Simulation summary

## Sc4Bi2AsTe (P2/m)
r2SCAN+rVV10 results
formation enthalpy: -1.15 eV per atom

## AgPt2S4 (Fd-3m)
DFT (r2SCAN) results
formation enthalpy: -0.34 eV per atom

## Sc3NiPd (P2_1/m)
DFT (r2SCAN) results
formation enthalpy: -0.55 eV per atom

## Na3Li2PuO6 (C2/m)
DFT (r2SCAN) results
formation enthalpy: -2.23 eV per atom